First-principles data

crystal  symmetry  system  theory  volume per atom [Å^3/atom]
ZrPt2S2Te4  P3m1  at 1.5 GPa  vdW-DF3-opt1  22.8
SnSi2Ge3  Cm  -1% biaxial strain in the (001) plane  GGA-PBEsol  23.1